monoclinic BiIn$_{2}$Sb$_{3}$Te$_{9}$ (space group Cm), freestanding sheet, 2 layers | BEEF-vdW | electron affinity 4.95 eV
α-PbO$_{2}$(010), 5.9 Å film | GAM | electron affinity 6.74 eV
Ca2BiF (space group P21/c), (001) surface, 13.8 Å film | r²SCAN+SOC | electron affinity 2.04 eV
monoclinic LiSnBr$_{3}$(010) (space group P2$_{1}$/m), 4.3 Å film | DFT (PBEsol) | electron affinity 2.96 eV
monoclinic RbNaZnS$_{2}$(100) (space group C2/c), 10.1 Å film | HSE06 hybrid DFT | electron affinity 2.95 eV
cubic Na$_{2}$PdH$_{6}$(111) (space group Fm$\bar{3}$m), 16.7 Å film | r²SCAN+rVV10 | electron affinity 2.61 eV
(11-20) FrICl2 surface (space group R-3m), thickness t = 9.5 Å | LAK | electron affinity 3.45 eV
orthorhombic Bi$_{2}$Se$_{2}$Te(100) (space group Immm), 8.5 Å film | DFT-LDA | electron affinity 4.40 eV